AuAlTe<sub>2</sub> (space group Ibam, #72), H interstitial (H<sub>i</sub>); DD-RSH-CAM; transition level ε(+1/0) measured from the VBM 1.01 eV; transition level ε(+1/0) measured down from the CBM 0.60 eV; transition level ε(0/−1) measured from the VBM 1.46 eV; transition level ε(0/−1) measured down from the CBM 0.15 eV